Sb8S9 [R-3m], -1.6% uniaxial strain along [1-100] / r2SCAN+D3(BJ) / energy relative to the unstrained cell 1.263 meV/atom / uniaxial stress, positive in tension -1.082 GPa
L12 Cu$_{3}$Ag / HSE (remark: doubtful) / mean Fermi velocity 11.66 10⁵ m/s
tetragonal RaAgSF [P4/nmm], +3% uniaxial strain along [001] / WC / mean electron effective mass 0.25 m_e
Ag4Mg5Tl [P4/mmm], +3% biaxial strain in the (001) plane / r²SCAN / strain normal to the (001) plane -3.982 %
Hf3FeIr2 [P4/mmm], +1.2% biaxial strain in the (001) plane / SOGGA / spin polarisation near the Fermi level 24.93 % / largest spin moment on one atom 0.860 μB / energy relative to the unstrained cell 2.426 meV/atom / mean in-plane stress, positive in tension 2.888 GPa
rhombohedral Co$_{5}$Pd$_{3}$ [R3m], at 10 GPa / r²SCAN / density of states within about 0.2 eV of the Fermi level 0.801 states/eV per atom / spin polarisation near the Fermi level -64.17 % / largest spin moment on one atom 2.120 μB
tetragonal CsK$_{2}$OCl [P4/mbm] / LDA / volume 26.4 Å³/atom
trigonal PtCuNi [P3m1] / r²SCAN / density 13.65 g/cm³ / mean distance to the nearest neighbour 2.537 Å / lattice constant a 2.645 Å / lattice constant c 12.75 Å / mean distance from the Cu site to its 12 nearest neighbours 2.593 Å
monoclinic Pd$_{2}$Ni$_{3}$In$_{2}$ [C2/m] / vdW-DF-cx / density of states within about 0.2 eV of the Fermi level 0.718 states/eV per atom
V4FeZn [P4/mmm] / GGA-PBEsol / lowest optical phonon at the zone centre (negative if imaginary) 111.4 cm⁻¹
tetragonal Pb$_{3}$In$_{2}$O$_{5}$Se [P4/mmm] / GGA-PBEsol / lowest optical phonon at the zone centre (negative if imaginary) -155.7 cm⁻¹
tetragonal MoFeIr$_{2}$ [P4/mmm], +2.4% uniaxial strain along [001] / HSE / density of states within about 0.2 eV of the Fermi level 0.409 states/eV per atom / mean Fermi velocity 5.193 10⁵ m/s / energy relative to the unstrained cell 10.93 meV/atom / uniaxial stress, positive in tension 11.11 GPa